Simulation summary

HSE06 predicts that rhombohedral Mg$_{2}$SeTe [R3m] (-3.6% biaxial strain in the (0001) plane, other dimensions held) has a calculated smallest valence-to-conduction band gap at the same k-point of 2.641 eV, a strain energy of 25.71 meV atom⁻¹ and an average in-plane stress (σ$_{xx}$ + σ$_{yy}$)/2 (tensile > 0) of -4.080 GPa.
HSE06 predicts that CsAcSSe [R3m] has a calculated smallest valence-to-conduction band gap at the same k-point of 3.708 eV.
HSEsol gives monoclinic In$_{3}$AsS$_{2}$Se$_{4}$ [Cm] (on the lattice of Sb3AsS2Se4) a calculated smallest valence-to-conduction band gap at the same k-point of 1.198 eV.
GLLB-SC predicts that γ-magnesium orthogermanate (+1.5% uniaxial strain along [001]) has a calculated smallest valence-to-conduction band gap at the same k-point of 6.178 eV. In the lab, Mg2GeO4 (spinel, Fd-3m) shows an optical gap of 5.1 eV (film, spectroscopic ellipsometry).
SCAN+rVV10 gives Cu2ZnSiS2Se2 [Fmm2] (-2% biaxial strain in the (001) plane) a calculated smallest valence-to-conduction band gap at the same k-point of 1.246 eV.
r2SCAN gives trigonal InScN$_{2}$ [P3m1] (-4.5% uniaxial strain along [1-100], other dimensions held) a calculated smallest valence-to-conduction band gap at the same k-point of 1.821 eV.
PBEsol predicts that GaAl2As3 [P3m1] (+0.8% biaxial strain in the (11-20) plane) has a calculated smallest valence-to-conduction band gap at the same k-point of 0.952 eV.
HISS predicts that orthorhombic InKSe [Cmcm] has a calculated smallest valence-to-conduction band gap at the same k-point of 0.762 eV and a hole effective mass (harmonic mean over directions) of 0.133 m₀.